{"formula": "Ni3BBrO8", "sg": "R-3m", "case": "start: HSE06", "xc": "spin-polarised G₀W₀@HSE06 (with r²SCAN+U's spin-orbit coupling added)", "G0W0(HSE06) quasiparticle gap including SOC [eV]": 3.49, "conduction-band-edge exchange splitting ΔE_ex (G₀W₀/HSE06 + SOC) [eV]": 0.00, "energy of the lowest unoccupied d state above the CBM (G0W0 on HSE06, with SOC) [eV]": 1.70}
{"formula": "NaFeCr4S8", "sg": "F-43m", "case": "start: HSE06", "xc": "spin-polarised G₀W₀@HSE06 (with r²SCAN+U's spin-orbit coupling added)", "G0W0(HSE06) quasiparticle gap including SOC [eV]": 1.89, "conduction-band-edge exchange splitting ΔE_ex (G₀W₀/HSE06 + SOC) [eV]": 1.34, "energy of the lowest unoccupied d state above the CBM (G0W0 on HSE06, with SOC) [eV]": 0.00}
{"formula": "Fe2ScVO6", "sg": "R3", "case": "start: HSE06", "xc": "spin-polarised G₀W₀@HSE06 (with r²SCAN+U's spin-orbit coupling added)", "G0W0(HSE06) quasiparticle gap including SOC [eV]": 2.21, "conduction-band-edge exchange splitting ΔE_ex (G₀W₀/HSE06 + SOC) [eV]": 1.89, "energy of the lowest unoccupied d state above the CBM (G0W0 on HSE06, with SOC) [eV]": 0.00}
{"formula": "CuSnO3", "sg": "P-1", "case": "start: HSE06", "xc": "spin-polarised G₀W₀@HSE06 (with r²SCAN+U's spin-orbit coupling added)", "G0W0(HSE06) quasiparticle gap including SOC [eV]": 3.98, "conduction-band-edge exchange splitting ΔE_ex (G₀W₀/HSE06 + SOC) [eV]": 0.00, "energy of the lowest unoccupied d state above the CBM (G0W0 on HSE06, with SOC) [eV]": 0.60}